First-principles data

We ran r²SCAN on an O atom (bonded to 3 In and 1 Ga; 3.89 Å from the defect) at interstitial H (charge -1; as H on metal; nearest metals In at 1.8 Å, In at 2.1 Å, Zn at 2.5 Å, Ga at 2.5 Å and Zn at 3.2 Å) in a-InGaZnO (In:Ga:Zn = 4:2:3) (remark: such values missed their lab check; a learned potential made the glass; usually not the lowest form at this charge; the sign means little, as η is near 1) and found that its ¹⁷O quadrupolar coupling constant C_Q is 0.93 MHz and its electric field gradient asymmetry parameter is 0.94. We ran LAK on r2SCAN geometries on an O atom (bonded to 1 In and 2 Ga; 3.61 Å from the defect) at interstitial H (charge +1; as a hydroxyl; nearest metals Zn at 2.4 Å, Ga at 2.5 Å, Ga at 2.5 Å, In at 2.6 Å and In at 3.0 Å) in amorphous InGaZnO4 of low density (5.53 g/cm³) (remark: such values missed their lab check; a learned potential made the glass) and found that its ¹⁷O quadrupolar coupling constant C_Q is 5.53 MHz. We ran r2SCAN with semicore states on an O atom (bonded to 2 In and 2 Zn at 1.99 to 2.17 Å) in a-InGaZnO (In:Ga:Zn = 3:1:1) (defect-free, melt-quenched sample 3) (remark: such values missed their lab check; a learned potential made the glass) and found that its ¹⁷O quadrupolar coupling constant C_Q is 3.09 MHz. We ran LAK on r2SCAN geometries on an O atom (bonded to 2 In and 1 Ga; 2.68 Å from the defect) at an O vacancy holding one H (charge -1; as H on metal; the missing O was bonded to 2 In and 1 Ga; nearest metals Ga at 1.7 Å, In at 2.3 Å, In at 2.4 Å, Ga at 3.1 Å and In at 3.2 Å) in amorphous indium-gallium oxide (1:1 In:Ga) (remark: such values missed their lab check; a learned potential made the glass; metals trap two of the electrons, and in HSE06 such forms are almost never as stable as charge +1) and found that its ¹⁷O quadrupolar coupling constant C_Q is 4.69 MHz. We ran HSE06 on r2SCAN geometries on an O atom (neighbours Ga at 1.84 Å (which has 4 O), Ga at 1.84 Å (3 O), Zn at 1.96 Å (4 O); 2.39 Å from the defect) at an O vacancy holding one H (charge -1; as H on metal; the missing O was bonded to 3 Ga; nearest metals Ga at 1.8 Å, Ga at 2.4 Å, Ga at 2.5 Å, Ga at 2.6 Å and Zn at 3.0 Å) in amorphous gallium-zinc oxide (2:1 Ga:Zn) (remark: such values missed their lab check; a learned potential made the glass; metals trap two of the electrons, and in HSE06 such forms are almost never as stable as charge +1) and found that its ¹⁷O quadrupolar coupling constant C_Q is 5.49 MHz and its electric field gradient asymmetry parameter is 0.44. We ran HSE06 on r2SCAN geometries on an O atom (bonded to 3 In and 1 Ga at 2.11 to 2.32 Å) in a-InGaZnO (In:Ga:Zn = 3:1:2) (defect-free, melt-quenched sample 4) (remark: such values missed their lab check; a learned potential made the glass) and found that its ¹⁷O quadrupolar coupling constant C_Q is 2.34 MHz. When an O atom (bonded to 1 Ga and 2 Zn; to 1 Ga and 3 Zn without the defect; 2.73 Å from the defect) at an O vacancy holding one H (charge +1; as H on metal; the missing O was bonded to 1 Ga and 2 Zn; nearest metals Zn at 1.7 Å, Zn at 1.8 Å, Ga at 2.6 Å, Zn at 3.1 Å and Ga at 3.2 Å) in a-InGaZnO (In:Ga:Zn = 1:1:2) is calculated with HSE06 on r2SCAN geometries (remark: such values missed their lab check; a learned potential made the glass), the ¹⁷O quadrupolar coupling constant C_Q is -3.10 MHz. When an O atom (bonded to 2 In and 2 Zn at 1.97 to 2.23 Å) in amorphous In-Zn oxide (In:Zn = 1:1) (defect-free, quenched sample 3) is calculated with LAK on r2SCAN geometries (remark: such values missed their lab check; a learned potential made the glass), the ¹⁷O quadrupolar coupling constant C_Q is -1.71 MHz.